DFT results

solid Li8(OtBu)8, molecular crystal in the I-4 structure, primitive cell of 1 formula unit; PBE0-D4//rev-vdW-DF2 (remark: the same calculation in rev-vdW-DF2 missed its lab check on differences between like compounds; melting and decomposition are ignored; this method overstates metal-organics' vapor pressures, on average over tenfold; the crystal's structure is less sure, from a coarse mesh); log10 of the 25 °C saturation vapor pressure in Pa: -3.9; log10 of the 200 °C saturation vapor pressure in Pa: 4.7; log10 of the 250 °C saturation vapor pressure in Pa: 6.1; log10 of the 300 °C saturation vapor pressure in Pa: 7.2; T_subl at p_sat = 1 Torr: 402 K
solid Zn(tBu)2, crystal of discrete molecules packed in Pnma, primitive cell of 4 f.u.; PBE0-D4//rev-vdW-DF2 (remark: the same calculation in rev-vdW-DF2 missed its lab check on differences between like compounds; melting and decomposition are ignored; this method overstates metal-organics' vapor pressures, on average over tenfold; a very soft mode may overstate the entropy and pressure); log10 of the -25 °C saturation vapor pressure in Pa: 2.1; log10 of the 25 °C saturation vapor pressure in Pa: 4.3; log10 of the 75 °C saturation vapor pressure in Pa: 5.9; T_subl at p_sat = 1 Torr: 248 K
solid Al(C4H10O)Cl3 (SMILES of C4H10O: CCOCC), crystalline molecular solid, P21/c symmetry, primitive-cell Z = 4; r²SCAN-D4//rev-vdW-DF2 (remark: the same calculation in rev-vdW-DF2 missed its lab check on differences between like compounds; melting and decomposition are ignored; this method overstates metal-organics' vapor pressures, on average over tenfold); log10 of the 25 °C saturation vapor pressure in Pa: 0.4; log10 of the 50 °C saturation vapor pressure in Pa: 1.6; log10 of the 100 °C saturation vapor pressure in Pa: 3.4; log10 of the 150 °C saturation vapor pressure in Pa: 4.8; T_subl at p_sat = 1 Torr: 336 K
solid Ru(C5H5)2, molecular crystal, space group Pnma, 4 formula units per primitive cell; r²SCAN+rVV10//rev-vdW-DF2 (remark: the same calculation in rev-vdW-DF2 missed its lab check on differences between like compounds; melting and decomposition are ignored); log10 of the 25 °C saturation vapor pressure in Pa: -1.4; log10 of the 75 °C saturation vapor pressure in Pa: 0.9; log10 of the 125 °C saturation vapor pressure in Pa: 2.5; T_subl at p_sat = 1 Torr: 385 K
solid Cu(C7H11N2)(C5H12Si) (C7H11N2 has SMILES CC([NH-])=CC1=NCCC1, C5H12Si has SMILES C=C[Si](C)(C)C), crystalline molecular solid, P21/c symmetry, primitive-cell Z = 4; PBE0-D4//rev-vdW-DF2 (remark: the same calculation in rev-vdW-DF2 missed its lab check on differences between like compounds; melting and decomposition are ignored; this method overstates metal-organics' vapor pressures, on average over tenfold); log10 of the 25 °C saturation vapor pressure in Pa: -0.1; log10 of the 50 °C saturation vapor pressure in Pa: 1.3; log10 of the 100 °C saturation vapor pressure in Pa: 3.4; log10 of the 150 °C saturation vapor pressure in Pa: 5.1; T_subl at p_sat = 1 Torr: 341 K
solid Y(iPr-guan)3, crystalline molecular solid, P-1 symmetry, primitive-cell Z = 2; rev-vdW-DF2 (remark: this method missed its lab check on differences between like compounds; melting and decomposition are ignored; this method overstates metal-organics' vapor pressures, on average over tenfold; this functional's sublimation energies depend on the pseudopotentials); log10 of the 25 °C saturation vapor pressure in Pa: -7.3; log10 of the 150 °C saturation vapor pressure in Pa: 0.3; log10 of the 200 °C saturation vapor pressure in Pa: 2.2; log10 of the 250 °C saturation vapor pressure in Pa: 3.8; T_subl at p_sat = 1 Torr: 470 K
SbBr3 in solid form, molecular crystal, space group Pnma; PBE0-D4//rev-vdW-DF2 (remark: the same calculation in rev-vdW-DF2 missed its lab check on differences between like compounds; melting and decomposition are ignored; the crystal's bond lengths may be wrong, to judge by measurements); log10 of the 25 °C saturation vapor pressure in Pa: 0.0; log10 of the 75 °C saturation vapor pressure in Pa: 2.0; log10 of the 125 °C saturation vapor pressure in Pa: 3.5; T_subl at p_sat = 1 Torr: 351 K
solid Ga2(C11H24Te2)Cl6 (C11H24Te2 has SMILES CC(C)(C)[Te]CCC[Te]C(C)(C)C), crystalline molecular solid, P-1 symmetry, primitive-cell Z = 2; rev-vdW-DF2 (remark: this method missed its lab check on differences between like compounds; melting and decomposition are ignored; this method overstates metal-organics' vapor pressures, on average over tenfold; this functional's sublimation energies depend on the pseudopotentials); log10 of the 25 °C saturation vapor pressure in Pa: -14.8; log10 of the 275 °C saturation vapor pressure in Pa: 0.3; log10 of the 325 °C saturation vapor pressure in Pa: 1.8; log10 of the 375 °C saturation vapor pressure in Pa: 3.1; T_subl at p_sat = 1 Torr: 609 K
solid Sn(C7H15N2O)2 (C7H15N2O has SMILES CN(C)C([O-])=NC(C)(C)C), crystalline molecular solid, P-1 symmetry, primitive-cell Z = 2; rev-vdW-DF2 (remark: this method missed its lab check on differences between like compounds; melting and decomposition are ignored; this method overstates metal-organics' vapor pressures, on average over tenfold; this functional's sublimation energies depend on the pseudopotentials); log10 of the 25 °C saturation vapor pressure in Pa: -3.3; log10 of the 75 °C saturation vapor pressure in Pa: -0.3; log10 of the 125 °C saturation vapor pressure in Pa: 2.0; log10 of the 175 °C saturation vapor pressure in Pa: 3.7; T_subl at p_sat = 1 Torr: 402 K
solid Ti2(C4H10Se2)Cl8 (C4H10Se2 has SMILES CC[Se][Se]CC), P3121 molecular crystal, primitive cell of 3 formula units; r²SCAN+rVV10//rev-vdW-DF2 (remark: the same calculation in rev-vdW-DF2 missed its lab check on differences between like compounds; melting and decomposition are ignored); log10 of the 25 °C saturation vapor pressure in Pa: -7.0; log10 of the 175 °C saturation vapor pressure in Pa: 0.8; log10 of the 225 °C saturation vapor pressure in Pa: 2.3; log10 of the 275 °C saturation vapor pressure in Pa: 3.6; T_subl at p_sat = 1 Torr: 491 K
solid In3(C2H6Sb)3(Me)6 (C2H6Sb has SMILES [CH3][Sb-][CH3]), crystalline molecular solid, P21/c symmetry, primitive-cell Z = 4; r²SCAN-D4//rev-vdW-DF2 (remark: the same calculation in rev-vdW-DF2 missed its lab check on differences between like compounds; melting and decomposition are ignored; this method overstates metal-organics' vapor pressures, on average over tenfold; a very soft mode may overstate the entropy and pressure); log10 of the 25 °C saturation vapor pressure in Pa: -1.6; log10 of the 50 °C saturation vapor pressure in Pa: 0.3; log10 of the 100 °C saturation vapor pressure in Pa: 3.4; log10 of the 150 °C saturation vapor pressure in Pa: 5.7; T_subl at p_sat = 1 Torr: 351 K
solid Ti(C5H5)2(CH3Se)2 (CH3Se has SMILES C[Se-]), P41212 molecular crystal, primitive cell of 4 formula units; r²SCAN+rVV10//rev-vdW-DF2 (remark: the same calculation in rev-vdW-DF2 missed its lab check on differences between like compounds; melting and decomposition are ignored); log10 of the 25 °C saturation vapor pressure in Pa: -5.9; log10 of the 150 °C saturation vapor pressure in Pa: 0.5; log10 of the 200 °C saturation vapor pressure in Pa: 2.0; log10 of the 250 °C saturation vapor pressure in Pa: 3.3; T_subl at p_sat = 1 Torr: 476 K
TiCl4 in solid form, crystalline molecular solid, P21/c symmetry, primitive-cell Z = 4; r²SCAN-D4//rev-vdW-DF2 (remark: the same calculation in rev-vdW-DF2 missed its lab check on differences between like compounds; melting and decomposition are ignored); log10 of the -100 °C saturation vapor pressure in Pa: 0.1; log10 of the -50 °C saturation vapor pressure in Pa: 3.1; log10 of the 0 °C saturation vapor pressure in Pa: 4.9; log10 of the 25 °C saturation vapor pressure in Pa: 5.6; T_subl at p_sat = 1 Torr: 204 K
solid Ni(C10H20N3S2)2 (C10H20N3S2 has SMILES CCN(CC)C(=S)N=C([S-])N(CC)CC), crystalline molecular solid, P-1 symmetry, primitive-cell Z = 2; r²SCAN-D4//rev-vdW-DF2 (remark: the same calculation in rev-vdW-DF2 missed its lab check on differences between like compounds; melting and decomposition are ignored; this method overstates metal-organics' vapor pressures, on average over tenfold; a very soft mode may overstate the entropy and pressure); log10 of the 25 °C saturation vapor pressure in Pa: -13.2; log10 of the 275 °C saturation vapor pressure in Pa: 2.5; log10 of the 325 °C saturation vapor pressure in Pa: 4.0; log10 of the 375 °C saturation vapor pressure in Pa: 5.3; T_subl at p_sat = 1 Torr: 539 K
solid Sn(iPr-amd)2, molecular crystal, space group Pbca, 8 formula units per primitive cell; r²SCAN+rVV10//rev-vdW-DF2 (remark: the same calculation in rev-vdW-DF2 missed its lab check on differences between like compounds; melting and decomposition are ignored); log10 of the 25 °C saturation vapor pressure in Pa: -5.2; log10 of the 100 °C saturation vapor pressure in Pa: -0.7; log10 of the 150 °C saturation vapor pressure in Pa: 1.4; log10 of the 200 °C saturation vapor pressure in Pa: 3.1; T_subl at p_sat = 1 Torr: 444 K
Si2I6 in solid form, molecular crystal in the R-3 structure, primitive cell of 1 formula unit; r²SCAN-D4//rev-vdW-DF2 (remark: the same calculation in rev-vdW-DF2 missed its lab check on differences between like compounds; melting and decomposition are ignored); log10 of the 25 °C saturation vapor pressure in Pa: 0.5; log10 of the 125 °C saturation vapor pressure in Pa: 4.1; log10 of the 175 °C saturation vapor pressure in Pa: 5.3; log10 of the 225 °C saturation vapor pressure in Pa: 6.3; T_subl at p_sat = 1 Torr: 336 K
Os3(CO)12 in solid form, crystalline molecular solid, P21/c symmetry, primitive-cell Z = 4; r²SCAN-D4//rev-vdW-DF2 (remark: the same calculation in rev-vdW-DF2 missed its lab check on differences between like compounds; melting and decomposition are ignored; this method overstates metal-organics' vapor pressures, on average over tenfold); log10 of the 25 °C saturation vapor pressure in Pa: -2.3; log10 of the 75 °C saturation vapor pressure in Pa: 0.7; log10 of the 125 °C saturation vapor pressure in Pa: 3.0; T_subl at p_sat = 1 Torr: 378 K
solid Al2(NEt2)2(tBu)2Cl2, hypothetical molecular crystal built by substitution in the Ga analogue's structure, P-1, 1 f.u. in the primitive cell; PBE0-D4//rev-vdW-DF2 (remark: the same calculation in rev-vdW-DF2 missed its lab check on differences between like compounds; melting and decomposition are ignored; this method overstates metal-organics' vapor pressures, on average over tenfold); log10 of the 25 °C saturation vapor pressure in Pa: -2.0; log10 of the 150 °C saturation vapor pressure in Pa: 3.7; log10 of the 200 °C saturation vapor pressure in Pa: 5.1; log10 of the 250 °C saturation vapor pressure in Pa: 6.2; T_subl at p_sat = 1 Torr: 379 K
solid Mo(C5H5)(CF3)(CO)3 (CF3 has SMILES F[C-](F)F), molecular crystal, space group P1, 1 formula unit per primitive cell; r²SCAN+rVV10//rev-vdW-DF2 (remark: the same calculation in rev-vdW-DF2 missed its lab check on differences between like compounds; melting and decomposition are ignored); log10 of the 25 °C saturation vapor pressure in Pa: -1.7; log10 of the 75 °C saturation vapor pressure in Pa: 0.7; log10 of the 125 °C saturation vapor pressure in Pa: 2.6; T_subl at p_sat = 1 Torr: 384 K
ZrBr4 in solid form, molecular crystal, space group Pa-3, 8 formula units per primitive cell, hypothetical packing copied from the Ti analogue; r²SCAN+rVV10//rev-vdW-DF2 (remark: the same calculation in rev-vdW-DF2 missed its lab check on differences between like compounds; melting and decomposition are ignored; may be wrong, to judge by measurements; the real compound may be bridged, and far less volatile); log10 of the -50 °C saturation vapor pressure in Pa: -0.1; log10 of the 0 °C saturation vapor pressure in Pa: 2.4; log10 of the 25 °C saturation vapor pressure in Pa: 3.3; log10 of the 50 °C saturation vapor pressure in Pa: 4.1; T_subl at p_sat = 1 Torr: 267 K
solid Ti(C5H5)Cl3, molecular crystal, space group P21/m, 2 formula units per primitive cell; PBE0-D4//rev-vdW-DF2 (remark: the same calculation in rev-vdW-DF2 missed its lab check on differences between like compounds; melting and decomposition are ignored; this method overstates metal-organics' vapor pressures, on average over tenfold; a very soft mode may overstate the entropy and pressure); log10 of the 25 °C saturation vapor pressure in Pa: 0.6; log10 of the 50 °C saturation vapor pressure in Pa: 1.7; log10 of the 100 °C saturation vapor pressure in Pa: 3.3; log10 of the 150 °C saturation vapor pressure in Pa: 4.6; T_subl at p_sat = 1 Torr: 335 K
solid Ni(C12H28NP2Se)2 (C12H28NP2Se has SMILES CC(C)P(N=P([Se-])(C(C)C)C(C)C)C(C)C), crystalline molecular solid, P21/c symmetry, primitive-cell Z = 2; PBE0-D4//rev-vdW-DF2 (remark: the same calculation in rev-vdW-DF2 missed its lab check on differences between like compounds; melting and decomposition are ignored; this method overstates metal-organics' vapor pressures, on average over tenfold); log10 of the 25 °C saturation vapor pressure in Pa: -8.6; log10 of the 275 °C saturation vapor pressure in Pa: 4.2; log10 of the 325 °C saturation vapor pressure in Pa: 5.5; log10 of the 375 °C saturation vapor pressure in Pa: 6.5; T_subl at p_sat = 1 Torr: 482 K
solid Ru(C9H12)(C10H8) (C9H12 has SMILES C1=CC2CC=CC(C1)C2, C10H8 has SMILES c1ccc2ccccc2c1), crystalline molecular solid, P-1 symmetry, primitive-cell Z = 2; r²SCAN+rVV10//rev-vdW-DF2 (remark: the same calculation in rev-vdW-DF2 missed its lab check on differences between like compounds; melting and decomposition are ignored); log10 of the 25 °C saturation vapor pressure in Pa: -5.4; log10 of the 100 °C saturation vapor pressure in Pa: -1.1; log10 of the 150 °C saturation vapor pressure in Pa: 1.0; log10 of the 200 °C saturation vapor pressure in Pa: 2.5; T_subl at p_sat = 1 Torr: 459 K
solid C8H18Si2 (SMILES C[Si](C)(C)C#C[Si](C)(C)C), crystalline molecular solid, P21/c symmetry, primitive-cell Z = 2; PBE0-D4//rev-vdW-DF2 (remark: the same calculation in rev-vdW-DF2 missed its lab check on differences between like compounds; melting and decomposition are ignored; a very soft mode may overstate the entropy and pressure); log10 of the -25 °C saturation vapor pressure in Pa: 1.2; log10 of the 25 °C saturation vapor pressure in Pa: 3.7; log10 of the 75 °C saturation vapor pressure in Pa: 5.4; T_subl at p_sat = 1 Torr: 265 K
solid Ta(NtBu)(NMe2)3, molecular crystal, space group R-3, 2 formula units per primitive cell, hypothetical packing copied from the Nb analogue, an ordered model of a disordered crystal; r²SCAN-D4//rev-vdW-DF2 (remark: the same calculation in rev-vdW-DF2 missed its lab check on differences between like compounds; melting and decomposition are ignored; this method overstates metal-organics' vapor pressures, on average over tenfold); log10 of the 25 °C saturation vapor pressure in Pa: 1.3; log10 of the 75 °C saturation vapor pressure in Pa: 3.5; log10 of the 125 °C saturation vapor pressure in Pa: 5.1; T_subl at p_sat = 1 Torr: 315 K
solid Al(C17H32N3)(Me)2 (C17H32N3 has SMILES CCN(CC)C(=NC1CCCCC1)[N-]C1CCCCC1), crystalline molecular solid, C2/c symmetry, primitive-cell Z = 2; r²SCAN-D4//rev-vdW-DF2 (remark: the same calculation in rev-vdW-DF2 missed its lab check on differences between like compounds; melting and decomposition are ignored; this method overstates metal-organics' vapor pressures, on average over tenfold); log10 of the 25 °C saturation vapor pressure in Pa: -3.6; log10 of the 150 °C saturation vapor pressure in Pa: 2.7; log10 of the 200 °C saturation vapor pressure in Pa: 4.3; log10 of the 250 °C saturation vapor pressure in Pa: 5.5; T_subl at p_sat = 1 Torr: 407 K
solid Al(C3H9As)Br3 (C3H9As has SMILES C[As](C)C), molecular solid in P21/m, primitive cell of 2 formula units, assumed to pack like the corresponding gallium compound; PBE0-D4//rev-vdW-DF2 (remark: the same calculation in rev-vdW-DF2 missed its lab check on differences between like compounds; melting and decomposition are ignored; this method overstates metal-organics' vapor pressures, on average over tenfold); log10 of the 25 °C saturation vapor pressure in Pa: -2.4; log10 of the 75 °C saturation vapor pressure in Pa: 0.2; log10 of the 125 °C saturation vapor pressure in Pa: 2.1; log10 of the 175 °C saturation vapor pressure in Pa: 3.6; T_subl at p_sat = 1 Torr: 400 K
solid Al2(OtBu)6, molecular crystal, space group P-1, 1 formula unit per primitive cell, hypothetical packing copied from the In analogue, an ordered model of a disordered crystal; r²SCAN+rVV10//rev-vdW-DF2 (remark: the same calculation in rev-vdW-DF2 missed its lab check on differences between like compounds; melting and decomposition are ignored); log10 of the 25 °C saturation vapor pressure in Pa: -5.1; log10 of the 100 °C saturation vapor pressure in Pa: -0.3; log10 of the 150 °C saturation vapor pressure in Pa: 1.9; log10 of the 200 °C saturation vapor pressure in Pa: 3.6; T_subl at p_sat = 1 Torr: 430 K
solid Ge2H6S (SMILES [GeH3][S][GeH3]), molecular crystal, space group Pbcn, 8 formula units per primitive cell, hypothetical packing copied from the Si analogue; PBE0-D4//rev-vdW-DF2 (remark: the same calculation in rev-vdW-DF2 missed its lab check on differences between like compounds; melting and decomposition are ignored); log10 of the -100 °C saturation vapor pressure in Pa: -3.5; log10 of the -50 °C saturation vapor pressure in Pa: 0.6; log10 of the 0 °C saturation vapor pressure in Pa: 3.1; log10 of the 25 °C saturation vapor pressure in Pa: 4.0; T_subl at p_sat = 1 Torr: 252 K
solid Sn(C6H11S)4 (C6H11S has SMILES [S-]C1CCCCC1), crystalline molecular solid, P42/n symmetry, primitive-cell Z = 2; rev-vdW-DF2 (remark: this method missed its lab check on differences between like compounds; melting and decomposition are ignored; this method overstates metal-organics' vapor pressures, on average over tenfold; a very soft mode may overstate the entropy and pressure; this functional's sublimation energies depend on the pseudopotentials); log10 of the 25 °C saturation vapor pressure in Pa: -10.3; log10 of the 175 °C saturation vapor pressure in Pa: 0.4; log10 of the 225 °C saturation vapor pressure in Pa: 2.5; log10 of the 275 °C saturation vapor pressure in Pa: 4.2; T_subl at p_sat = 1 Torr: 489 K
solid Hf(C5H4Me)2Cl2, crystal of discrete molecules packed in Pnma, primitive cell of 4 f.u.; r²SCAN+rVV10//rev-vdW-DF2 (remark: the same calculation in rev-vdW-DF2 missed its lab check on differences between like compounds; melting and decomposition are ignored); log10 of the 25 °C saturation vapor pressure in Pa: -4.9; log10 of the 100 °C saturation vapor pressure in Pa: -0.6; log10 of the 150 °C saturation vapor pressure in Pa: 1.4; log10 of the 200 °C saturation vapor pressure in Pa: 2.9; T_subl at p_sat = 1 Torr: 446 K
solid C6H16F4N2Si (SMILES C[N+]1(C)CC[N+](C)(C)[Si-2]1(F)(F)(F)F), P21 molecular crystal, primitive cell of 2 formula units; r²SCAN+rVV10//rev-vdW-DF2 (remark: the same calculation in rev-vdW-DF2 missed its lab check on differences between like compounds; melting and decomposition are ignored); log10 of the 25 °C saturation vapor pressure in Pa: -7.4; log10 of the 150 °C saturation vapor pressure in Pa: -0.7; log10 of the 200 °C saturation vapor pressure in Pa: 1.0; log10 of the 250 °C saturation vapor pressure in Pa: 2.3; T_subl at p_sat = 1 Torr: 516 K